Simulation summary

With PBE+D4, we obtain for face-centered tetragonal indium metal (at a pressure of 4 GPa) (remark: doubtful: it relaxed to a cell whose proportions differ from the given one's by over 8%) an in-plane ρλ product of 6.876 10⁻¹⁶ Ω m² and an out-of-plane (c-axis) ρλ product of 6.280 10⁻¹⁶ Ω m².
Calculations on HfTe$_{2}$ (hafnium(IV) telluride) (space group P-3m1, trigonal) (at a pressure of 4 GPa) with PBE+D3(BJ) yield an in-plane ρλ product of 18.13 10⁻¹⁶ Ω m² and an out-of-plane (c-axis) ρλ product of 56.48 10⁻¹⁶ Ω m².
With DFT (PBE), we obtain for RuNi (space group P4/nmm, tetragonal) an in-plane ρλ product of 4.031 10⁻¹⁶ Ω m² and an out-of-plane (c-axis) ρλ product of 6.435 10⁻¹⁶ Ω m².
With DFT (PBEsol), we obtain for Pt2Si (space group I4/mmm) (at 10 GPa) an in-plane ρλ product of 17.24 10⁻¹⁶ Ω m² and an out-of-plane (c-axis) ρλ product of 6.151 10⁻¹⁶ Ω m².
Calculations on NbSiC$_{2}$ (space group P3m1, trigonal) with DFT (PBE) yield an in-plane ρλ product of 12.40 10⁻¹⁶ Ω m² and an out-of-plane (c-axis) ρλ product of 8.213 10⁻¹⁶ Ω m².
With DFT (PBEsol), we obtain for AgNiCu$_{2}$ (space group R-3m, rhombohedral) (in the CoNiCu$_{2}$ lattice) an in-plane ρλ product of 6.492 10⁻¹⁶ Ω m² and an out-of-plane (c-axis) ρλ product of 9.967 10⁻¹⁶ Ω m².
With BLYP, we obtain for 9R elemental lithium (space group R-3m, rhombohedral) an in-plane ρλ product of 9.319 10⁻¹⁶ Ω m², an out-of-plane (c-axis) ρλ product of 9.684 10⁻¹⁶ Ω m² and an energy relative to bcc of -3.09 meV/atom.
With DFT (PBE), we obtain for ordered Zr$_{0.5}$Ti$_{0.5}$N (space group P-6m2, hexagonal) an in-plane ρλ product of 23.27 10⁻¹⁶ Ω m² and an out-of-plane (c-axis) ρλ product of 8.135 10⁻¹⁶ Ω m².
With DFT (PBEsol), we obtain for HfZrN2 (space group P-6m2) an in-plane ρλ product of 27.63 10⁻¹⁶ Ω m², an out-of-plane (c-axis) ρλ product of 6.556 10⁻¹⁶ Ω m², a polycrystalline Poisson's ratio ν (Hill average) of 0.250, an aggregate compressional wave velocity V$_{P}$ of 6.806 km/s, a S-wave velocity of the polycrystalline material of 3.930 km/s and a Debye temperature derived from elastic moduli of 574.4 K.
Calculations on WTiC (space group R3m, rhombohedral) (in the ZrTiC lattice) with DFT (PBE) yield an in-plane ρλ product of 20.78 10⁻¹⁶ Ω m² and an out-of-plane (c-axis) ρλ product of 14.22 10⁻¹⁶ Ω m².
Calculations on AlB2-type niobium diboride (space group P6/mmm, hexagonal) with DFT (PBE) yield an in-plane ρλ product of 6.129 10⁻¹⁶ Ω m² and an out-of-plane (c-axis) ρλ product of 5.982 10⁻¹⁶ Ω m².
With DFT (PBEsol), we obtain for γ-TiCu (space group P4/nmm, tetragonal) an in-plane ρλ product of 9.466 10⁻¹⁶ Ω m² and an out-of-plane (c-axis) ρλ product of 13.75 10⁻¹⁶ Ω m².
Calculations on TaRhIr2 (space group P4/mmm) (on the lattice of TaRhCo2) with DFT (PBEsol) yield an in-plane ρλ product of 9.917 10⁻¹⁶ Ω m² and an out-of-plane (c-axis) ρλ product of 11.07 10⁻¹⁶ Ω m².